First-principles data

Crystal	Symmetry	Functional	θ_D from elastic constants [K]
In4PAs3	Pmm2	GFN1-xTB (tight binding)	187.1
HfTiN2	Pmmn	GGA-PBE	606.9
CdHg3Se4	P-43m	Stillinger-Weber (force field)	184.6
GaScAl2O6	R3, #146	SevenNet-0 (machine-learned potential)	714.2
In5NP3As	Imm2, #44	PET-OMat-S (machine-learned potential)	286.7
Ga5AlP3As3	Pm	PET-MAD-S 1.6 (machine-learned potential)	373.3
InGaN2	P-4m2, #115	GFN1-xTB (tight binding)	350.3
YMn6Sn2Si2Ge2	P6/mmm, #191	MACE-MPA-0 (machine-learned potential)	438.6